Simulation summary

formula & space group & functional & E_f [eV/atom] \\
\hline
MgAg2Al2 & C2/m & DFT-HSE06 & -0.1 \\
K₃Cu₃P₂ & R3̄m, #166 & PET-OMAD-S (machine-learned potential) & -0.3 \\